Crystal  Space group  System  Theory  Remark  E_surf [J/m^2]
InHBr  C2/m, No. 12  (001) surface, 17.9 Å thick  HSE03  doubtful: it includes the strain energy of another functional's geometry  0.1
orthorhombic AISe  -  (100) surface, 7.3 Å thick  optB88-vdW  doubtful: it includes the strain energy of another functional's geometry  0.4